Calculated properties

PBEsol ΔSCF on r²SCAN+rVV10 geometries run on bare C54-TiSi2(001), N atom (bonded to 2 C and Hf, and to Ti of the surface; one of 2 alike) of intact adsorbed Hf(NEtMe)4, coverage 0.64 per nm² (remark: not checked against measurements; the thin slab distorts; the surface is metastable, as it has a lower form) finished: core-level N 1s binding-energy shift (relative to N bonded to 2 C and Hf in gaseous Hf(NEtMe)4, after adding the adsorbate-free surface's work function) = -0.63 eV
PBEsol ΔSCF on r²SCAN+rVV10 geometries run on bare m-ZrO₂(-111) surface, N atom (bonded to H, N and C) of intact adsorbed benzotriazole, adsorption density 0.75 nm⁻² (remark: not checked against measurements) finished: core-level N 1s binding-energy shift (relative to N bonded to H, C and N in gaseous benzotriazole) = 0.50 eV
PBEsol ΔSCF on HSE06 geometries run on GaN(0001) with an overlayer of Al₂O₃, N atom (bonded to 1 N at 1.26 Å and 2 Ga at 2.01 to 2.11 Å; 1.6 Å from the defect's centre; 4.6 Å into the GaN from the interface at the Ga face (0001) of GaN) at a Ga vacancy (charge +3; 6.1 Å into the GaN from the interface at the Ga face (0001) of GaN) in a stack (remark: atoms' shifts narrowly missed their lab check; one small model of the interface; the glass has partly ordered; atoms move off their sites) finished: core-level N 1s binding-energy shift (relative to the same atom without the defect) = 2.45 eV, initial-state part of the N 1s shift (relative to the same atom without the defect) = 2.74 eV, final-state (screening) part of the N 1s shift (relative to the same atom without the defect) = -0.29 eV
PBEsol ΔSCF on r²SCAN+rVV10 geometries run on hydroxylated α-Al2O3(0001), with 5.1 terminal OH and 5.1 bridging OH per nm², N atom (bonded to 2 C, and to Al of the surface) of intact adsorbed pyridine, coverage 0.73 per nm² (remark: not checked against measurements; a bond of the surface opens) finished: core-level N 1s binding-energy shift (relative to N bonded to 2 C in gaseous pyridine) = 1.54 eV
r²SCAN ΔSCF run on GaN, Cd_Ga-B_Ga, charge -1, atom: N with 1 B at 1.57 Å, 2 Ga at 1.95 to 1.96 Å and 1 Cd at 2.21 Å, 1.6 Å from the defect (remark: such values missed their lab check) finished: core-level N 1s binding-energy shift (relative to the perfect crystal) = -0.76 eV, initial-state part of the N 1s shift (relative to the perfect crystal) = -0.76 eV, final-state (screening) part of the N 1s shift (relative to the perfect crystal) = 0.00 eV
HSE06 ΔSCF on r²SCAN+rVV10 geometries run on Si(100)-(2×1):H,OH with one of each on every dimer and all OH along the same edge of the row, N atom (in C12H31MoN4; bonded to 2 C and Mo; accepting an H bond from O) of reacted Mo(NtBu)2(NMe2)2 (turned into C12H31MoN4 (with H from the slab, on O)), adsorption density 0.42 nm⁻² (remark: not checked against measurements; the surface is metastable, as it has a lower form; other products may be lower) finished: core-level N 1s binding-energy shift (relative to N bonded to 2 C and Mo in gaseous Mo(NtBu)2(NMe2)2) = -0.77 eV
HSE06 ΔSCF on r²SCAN+rVV10 geometries run on (OH + H)/AlN(10-10) (one Al-OH bond per top Al, one N-H bond per top N), N atom (bonded to 2 C and Hf; one of 4 alike) of intact adsorbed Hf(NMe2)4, adsorption density 1.08 nm⁻² (remark: not checked against measurements; the surface is metastable, as it has a lower form; at best metastable, as a reacted form is lower) finished: core-level N 1s binding-energy shift (relative to N bonded to 2 C and Hf in gaseous Hf(NMe2)4) = -1.07 eV
HSE06 ΔSCF on r²SCAN+rVV10 geometries run on β-Si3N4(0001) with 6.0 OH and 6.0 NH per nm², N atom (in C11H24HfN3; bonded to 2 C and Hf; N-C 1.45 Å, N-Hf 2.03 Å) of reacted HfCp(NMe2)3 (turned into C11H24HfN3 (with H from the slab, on O)), coverage 0.67 per nm² (remark: not checked against measurements; the surface is metastable, as it has a lower form; other products may be lower) finished: core-level N 1s binding-energy shift (relative to N bonded to 2 C and Hf in gaseous HfCp(NMe2)3, a mean over 3 such atoms) = 0.06 eV
r²SCAN ΔSCF on HSE06 geometries run on atomistic model 2 of a layer of SiO₂ on top of Si₃N₄, N atom (bonded to 4 Si at 1.80 to 2.03 Å; 2.0 Å from the defect's centre; 5.5 Å into the amorphous Si3N4 from the other interface) at a Si dangling bond (backed by three N) (charge +1; 6.4 Å into the amorphous Si3N4 from the interface) in a stack (remark: atoms' shifts narrowly missed their lab check; one small model of the interface) finished: core-level N 1s binding-energy shift (relative to the same atom without the defect) = 1.65 eV
r²SCAN ΔSCF on HSE06 geometries run on pseudomorphic Al₀.₂₅Ga₀.₇₅N/GaN(0001), N atom (bonded to 1 Al at 1.90 Å and 3 Ga at 1.95 to 2.00 Å; 3.1 Å from the defect's centre; 6.1 Å into the Al0.25Ga0.75N from the interface at the Ga face (0001) of GaN) at an N vacancy (charge 0; spin moment 1 μB; 6.1 Å into the Al0.25Ga0.75N from the interface at the Ga face (0001) of GaN) in a stack (remark: atoms' shifts narrowly missed their lab check; one small model of the interface; the alloy is an ordered stand-in; the mean of any spin-split line) finished: core-level N 1s binding-energy shift (relative to the same atom without the defect) = -0.01 eV
HSE06 ΔSCF on r²SCAN+rVV10 geometries run on clean Ge(100)-p(2×2) with buckled dimers, N atom (in C6H18N3Ti; bonded to 2 C and Ti; one of 2 alike) of the adsorbed product of the step Ti(NMe2)4 → Ti(NMe2)3* + NMe2*, adsorption density 0.78 nm⁻² (remark: not checked against measurements; the product may have lower forms) finished: core-level N 1s binding-energy shift (relative to N bonded to 2 C and Ti in gaseous Ti(NMe2)4) = 0.24 eV
PBEsol ΔSCF on r²SCAN+rVV10 geometries run on Ir(111), with a quarter layer of O in fcc hollows (2×2), N atom (bonded to H and 2 C, and to Ir of the surface) of intact adsorbed HNEtMe, coverage 0.98 per nm² (remark: not checked against measurements) finished: core-level N 1s binding-energy shift (relative to N bonded to H and 2 C in gaseous HNEtMe, after adding the adsorbate-free surface's work function) = 0.76 eV